{"compound": "ordered GaP₀.₅As₀.₂₅Sb₀.₂₅", "space_group": "R3m", "method": "PBEsol", "minimum optical phonon frequency ω_min at the Γ point (imaginary modes negative) [cm^-1]": 41.50}